Simulation summary

ωB97M-V//r2SCAN+rVV10 run on SiOCH, modeled as methylated amorphous SiO₂ with 2.8 Si-CH₃ and 1.4 OH per nm², reaction O-H* + SiH3(NSi2H6) → O-SiH3* + disilazane, 1.45 nm² cell (remark: not checked against measurements; one patch of a glass that a learned potential made; the slab may have a lower form) finished: ΔE_rxn (separated reactants → adsorbed products) = -1.03 eV, overall energy change of reaction from isolated reactants to isolated products = -0.59 eV, by-product desorption energy = 0.43 eV
r2SCAN on r2SCAN+rVV10 geometries run on amorphous MgSiO3, reaction Mg-O + H2O → Mg-OH + H-O of one molecule with one Mg-O bond, at one 3.04 Å bond picked as typical, with the attacked Mg bonded to 5 O, and the leaving O to 2 Si at angles of 77° and 149° to the bond (remark: the same calculation in r2SCAN+rVV10 missed its lab check on reaction energies; a learned potential made the glass; other bonds change too; the search is unsure in glasses with a metal; the attacked bond doesn't fully break; counted from a lower form of the glass) finished: ΔE_r with respect to the isolated gas molecule and the empty glass host (exothermic if < 0) = 0.95 eV
rev-vdW-DF2//r2SCAN+rVV10 run on TiN(111), with a full layer of NH in the places of the next N, reaction N-H* + Hf(NMe2)4 → N-Hf(NMe2)3* + HNMe2 (Hf(NMe2)4 = tetrakis(dimethylamido)hafnium), 0.93 nm² cell (remark: not checked against measurements; includes a surface proton's move; the gaseous product is hardly bound there) finished: ΔE_rxn (separated reactants → adsorbed products) = -0.02 eV
r2SCAN+rVV10//rev-vdW-DF2 run on CH₃CHCHC(ads) → CH₂CHCHC(ads) + H(ads) on the Ru(0001) surface (remark: not checked against measurements) finished: reaction energy with each species adsorbed separately = -0.46 eV
RPBE//rev-vdW-DF2 run on the reaction BHOC(CF3)(CHC(CF3)(O))* → hfac* + BH* on Rh(111), hfac: hexafluoroacetylacetonate (remark: not checked against measurements) finished: reaction energy with each species adsorbed separately = 0.63 eV
RPBE//rev-vdW-DF2 run on CH₃CH(CH₂)OH(ads) → CH₂CH(CH₂)OH(ads) + H(ads) on the Ir(111) surface (remark: not checked against measurements) finished: reaction energy with each species adsorbed separately = 0.03 eV
rev-vdW-DF2 run on H loss from SiH₄* to form SiH₃* and H* on the Si-terminated (111) facet of C54-type TiSi₂ already bearing 8.8 Br adatoms per nm², 1.36 nm² cell (remark: not checked against measurements; the surface itself rearranges; the layer rearranges into a lower form than its reference; an adsorbed state may be short-lived; the layer has a lower arrangement that the search missed; the search may have missed a lower arrangement of the layer; may include a further rebuilding of the surface; the layer is metastable) finished: reaction energy with each species adsorbed separately = 0.17 eV
r2SCAN+rVV10//rev-vdW-DF2 run on surface reaction CH₃OH_ads → CH₃O_ads + H_ads on NiSi(111), Ni/Si termination (remark: not checked against measurements) finished: reaction energy with each species adsorbed separately = -1.42 eV